Simulation summary

Calculations on orthorhombic LaCuSn3 [No. 65] with DFT-r2SCAN yield an interband part of Im ε(ω) at a photon energy of 3 eV of 15 and an interband part of Im ε(ω) at a photon energy of 5 eV of 7.7.

With DFT-r2SCAN, we obtain for monoclinic SrPt2Sb2 [No. 12] an interband part of Im ε(ω) at a photon energy of 0.5 eV of 30, an interband part of Im ε(ω) at a photon energy of 0.75 eV of 19, an interband part of Im ε(ω) at a photon energy of 1 eV of 12, an interband part of Im ε(ω) at a photon energy of 1.25 eV of 15, an interband part of Im ε(ω) at a photon energy of 1.5 eV of 16 and an interband part of Im ε(ω) at a photon energy of 2 eV of 17.

With DFT-r2SCAN, we obtain for orthorhombic FeNi2Cu [No. 47] an interband part of Im ε(ω) at a photon energy of 0.5 eV of 44, an interband part of Im ε(ω) at a photon energy of 0.75 eV of 24, an interband part of Im ε(ω) at a photon energy of 1 eV of 22, an interband part of Im ε(ω) at a photon energy of 1.25 eV of 29, an interband part of Im ε(ω) at a photon energy of 1.5 eV of 30 and an interband part of Im ε(ω) at a photon energy of 2 eV of 23.

With DFT-r2SCAN, we obtain for Au2PtAl [P4mm] an interband part of Im ε(ω) at a photon energy of 0.5 eV of 81, an interband part of Im ε(ω) at a photon energy of 0.75 eV of 38, an interband part of Im ε(ω) at a photon energy of 1 eV of 35, an interband part of Im ε(ω) at a photon energy of 1.25 eV of 30, an interband part of Im ε(ω) at a photon energy of 1.5 eV of 20 and an interband part of Im ε(ω) at a photon energy of 2 eV of 9.0.

With r2SCAN+rVV10, we obtain for monoclinic Y6InAs2Se3 [No. 12] an interband part of Im ε(ω) at a photon energy of 3 eV of 7.5 and an interband part of Im ε(ω) at a photon energy of 5 eV of 7.3.

Calculations on orthorhombic ZnSi2P3 [No. 44] with DFT-r2SCAN yield an interband part of Im ε(ω) at a photon energy of 3 eV of 3.9 and an interband part of Im ε(ω) at a photon energy of 5 eV of 15.

With r2SCAN+rVV10, we obtain for CsCl-type YSb [Pm-3m] an interband part of Im ε(ω) at a photon energy of 0.5 eV of 59, an interband part of Im ε(ω) at a photon energy of 0.75 eV of 32, an interband part of Im ε(ω) at a photon energy of 1 eV of 14, an interband part of Im ε(ω) at a photon energy of 1.25 eV of 7.5, an interband part of Im ε(ω) at a photon energy of 1.5 eV of 5.5 and an interband part of Im ε(ω) at a photon energy of 2 eV of 8.8.

With DFT-r2SCAN, we obtain for tetragonal ScCo2RuB [No. 123] an interband part of Im ε(ω) at a photon energy of 3 eV of 22 and an interband part of Im ε(ω) at a photon energy of 5 eV of 10.

With DFT-r2SCAN, we obtain for hexagonal Zr5AlPb3 [No. 193] an interband part of Im ε(ω) at a photon energy of 0.5 eV of 40, an interband part of Im ε(ω) at a photon energy of 0.75 eV of 36, an interband part of Im ε(ω) at a photon energy of 1 eV of 23, an interband part of Im ε(ω) at a photon energy of 1.25 eV of 18, an interband part of Im ε(ω) at a photon energy of 1.5 eV of 23 and an interband part of Im ε(ω) at a photon energy of 2 eV of 21.

Calculations on monoclinic KVS3 [No. 11] with r2SCAN+rVV10 yield an interband part of Im ε(ω) at a photon energy of 0.5 eV of 6.5, an interband part of Im ε(ω) at a photon energy of 0.75 eV of 6.9, an interband part of Im ε(ω) at a photon energy of 1 eV of 5.9, an interband part of Im ε(ω) at a photon energy of 1.25 eV of 3.0, an interband part of Im ε(ω) at a photon energy of 1.5 eV of 2.5 and an interband part of Im ε(ω) at a photon energy of 2 eV of 5.7.

Calculations on tetragonal MgHf4N5 [No. 87] with DFT-r2SCAN yield an interband part of Im ε(ω) at a photon energy of 0.5 eV of 2.2, an interband part of Im ε(ω) at a photon energy of 0.75 eV of 3.3, an interband part of Im ε(ω) at a photon energy of 1 eV of 9.4, an interband part of Im ε(ω) at a photon energy of 1.25 eV of 17, an interband part of Im ε(ω) at a photon energy of 1.5 eV of 23 and an interband part of Im ε(ω) at a photon energy of 2 eV of 4.7.

Calculations on orthorhombic V2Ru3Pt3 [No. 47] with DFT-r2SCAN yield an interband part of Im ε(ω) at a photon energy of 3 eV of 26 and an interband part of Im ε(ω) at a photon energy of 5 eV of 7.0.

With DFT-r2SCAN, we obtain for tetragonal Y2TiIr3Si4 [No. 115] an interband part of Im ε(ω) at a photon energy of 0.5 eV of 59, an interband part of Im ε(ω) at a photon energy of 0.75 eV of 39, an interband part of Im ε(ω) at a photon energy of 1 eV of 29, an interband part of Im ε(ω) at a photon energy of 1.25 eV of 19, an interband part of Im ε(ω) at a photon energy of 1.5 eV of 22 and an interband part of Im ε(ω) at a photon energy of 2 eV of 15.

With DFT-r2SCAN, we obtain for tetragonal Sr2IrAu3Sn4 [No. 115] an interband part of Im ε(ω) at a photon energy of 0.5 eV of 45, an interband part of Im ε(ω) at a photon energy of 0.75 eV of 33, an interband part of Im ε(ω) at a photon energy of 1 eV of 42, an interband part of Im ε(ω) at a photon energy of 1.25 eV of 26, an interband part of Im ε(ω) at a photon energy of 1.5 eV of 16 and an interband part of Im ε(ω) at a photon energy of 2 eV of 12.

With DFT-r2SCAN, we obtain for tetragonal TbRhSi3 [No. 107] an interband part of Im ε(ω) at a photon energy of 0.5 eV of 32, an interband part of Im ε(ω) at a photon energy of 0.75 eV of 38, an interband part of Im ε(ω) at a photon energy of 1 eV of 31, an interband part of Im ε(ω) at a photon energy of 1.25 eV of 27, an interband part of Im ε(ω) at a photon energy of 1.5 eV of 32 and an interband part of Im ε(ω) at a photon energy of 2 eV of 23.

With DFT-r2SCAN, we obtain for tetragonal Ca2Pt3AgAl4 [No. 115] an interband part of Im ε(ω) at a photon energy of 0.5 eV of 113, an interband part of Im ε(ω) at a photon energy of 0.75 eV of 66, an interband part of Im ε(ω) at a photon energy of 1 eV of 42, an interband part of Im ε(ω) at a photon energy of 1.25 eV of 29, an interband part of Im ε(ω) at a photon energy of 1.5 eV of 22 and an interband part of Im ε(ω) at a photon energy of 2 eV of 10.